Calculated properties

trigonal AcScTeO6 in No. 149, neutral Sc self-interstitial (Sc_i), supercell of 27 atoms by r2SCAN → net spin moment of the cell 1 μB, largest spin moment on one atom 0.158 μB
NiCN2 in Cmcm, O substituting for N, 1 in 16 by vdW-DF-C09 → calculated widest gap near the Fermi level 0.219 eV, calculated gap between filled and empty levels 0.000 eV
CaLa2Zn in Immm by PBEsol → density of states within about 0.2 eV of the Fermi level 0.973 states/eV per atom, mean Fermi velocity 3.072 10⁵ m/s
P in Amm2, neutral P vacancy (site 4 of 4), 24-atom cell, from the pure elements by r2SCAN+rVV10 → formation energy 1.8 eV
monoclinic Ge3Si2 in No. 15 by PBE0 → calculated widest gap near the Fermi level 1.797 eV, calculated gap between filled and empty levels 1.797 eV [measured: Si0.4Ge0.6 (alloy, amorphous): optical gap = 1.53 eV (film, hydrogenated (about 10 at.% H), E04 gap (absorption 10^4 cm-1), photothermal deflection spectroscopy)]
monoclinic MgBeSe2 in No. 8, Cl incorporated on the Se sublattice (Cl_Se) (next to 1 Be), site fraction 1/24 by r2SCAN → net spin moment of the cell 1 μB, largest spin moment on one atom 0.192 μB
SrCaGa2, (010)-oriented film, around 8 Å in thickness, indices relative to the ordered structure's axes, outermost Ca exchanged for Mg by PBEsol → work function 3.1 eV
tetragonal KGaPo2 in No. 140 by HSE06 → calculated band gap 1.0 eV
rhombohedral CsRb2Ag3P2 in No. 166 by TM → hole mass (harmonic mean over directions) 0.544 m_e
tetragonal InGaAl2N4 in No. 112, neutral vacant Al site (Va_Al) (site 1 of 2), supercell of 32 atoms by PBEsol+SOC → net spin moment of the cell 2.999 μB, largest spin moment on one atom 0.450 μB, largest orbital moment on one atom, in size 0.000 μB
HfZrIr6 in P4/mmm by PBEsol → density of states within about 0.4 eV of the Fermi level 0.729 states/eV per atom
Mg2Sc3GaO8 in Cm, neutral Mg vacancy (site 2 of 2), 28-atom cell, from the pure elements by HSE06 (remark: doubtful: it includes the strain energy of another functional's geometry) → formation energy 9.5 eV
BaPtO3 in C2/m by mBJ (remark: doubtful) → hole mass (harmonic mean over directions) 2.639 m_e
monoclinic Co2NiPtCu6 in No. 6 by PBEsol → density of states within about 0.4 eV of the Fermi level 0.752 states/eV per atom, spin polarisation near the Fermi level -39.73 %, shear modulus (Hill average) 77.50 GPa, Young's modulus (Hill average) 205.6 GPa, highest zone-centre vibration of the computed cell 289.6 cm⁻¹, largest spin moment on one atom 1.613 μB
orthorhombic Cu2GeS3(1 0 0) in No. 44, 7.5 Å thick film by r2SCAN → surface energy 0.4 J/m²
Sc2S2BrI in Pmm2, sheet, 1 layer by HSEsol → calculated band gap 2.8 eV
monoclinic Zr2TiSnTe8 in No. 10, As incorporated on the Te sublattice (As_Te) (next to 1 Sn, 1 Ti and 1 Zr), site fraction 1/16 by LDA (remark: doubtful: it includes the strain energy of another functional's geometry) → substitution energy 0.9 eV
hexagonal Zn7Al in No. 187, Hg incorporated on the Zn sublattice (Hg_Zn) (site 3 of 3), site fraction 1/21 by r2SCAN → substitution energy 0.2 eV
cubic PdNi4S8 in No. 216 by PET-OMat-S (machine-learned potential) → shear modulus (Hill average) 27.48 GPa, Young's modulus (Hill average) 73.93 GPa, elastic constant C11 105.1 GPa, elastic constant C12 66.85 GPa, elastic constant C44 35.02 GPa, Poisson's ratio (Hill average) 0.345
monoclinic Ba4Cu8Te5Se3 in No. 6 by r2SCAN (remark: doubtful: it includes the strain energy of another functional's geometry) → formation energy -0.9 eV per atom
tetragonal Na3LiBe4Sb4 in No. 107 by MGGAC → mean electron effective mass 0.34 electron masses
Cd3Hg3S4Te2 in P3m1, As substituting for Te (site 1 of 2), 1 in 6 by TM (remark: doubtful) → net spin moment of the cell 0.120 μB, largest spin moment on one atom 0.021 μB
Ta2Al in I41/amd by MACE-MPA-0 (machine-learned potential) → volume 17 Å³ per atom
tetragonal NiCu5Al2 in No. 123 by HSE03 → density of states within about 0.4 eV of the Fermi level 0.285 states/eV per atom
cubic SnO2(0 0 1) in No. 227, 11.2 Å thick film by LAK → ionization potential 6.5 eV [measured: SnO2 (P42/mnm): ionisation energy = 7.9 eV (valence band maximum relative to vacuum)]
Hf2TlC MAX phase, Ag incorporated on the Tl sublattice (Ag_Tl), site fraction 1/8 by HSE06 → substitution energy 1.0 eV
monoclinic CuCd2InSe4(0 1 0) in No. 8, 8.4 Å thick film by HISS → ionization potential 6.1 eV
trigonal In2AlN3 in No. 164 by r2SCAN → volume 11 Å³ per atom
orthorhombic NiHfAs2(0 0 1) in No. 62, 6.5 Å thick film by PBEsol → density of states within about 0.2 eV of the Fermi level 0.571 states/eV per atom
Mg6CdZnO8 in C2/m, neutral F interstitial, 32-atom cell by LDA → net spin moment of the cell 1 μB, largest spin moment on one atom 0.445 μB
orthorhombic Al5AsSb4(1 0 0) in No. 44, 4.3 Å thick film by HSE06 → calculated smallest direct gap 2.172 eV
Fe8NiGa3 in P1, close pair by optB88-vdW (remark: doubtful: it includes the strain energy of another functional's geometry) → interaction energy of the pair (negative for attraction) 0.154 eV